HfZrAuC [R3m]
functional: r2SCAN
magnetic moment at the Hf site: 0.04 Bohr magnetons
magnetic moment at the Zr site: 0.16 Bohr magnetons
magnetic moment at the Au site: 0.06 Bohr magnetons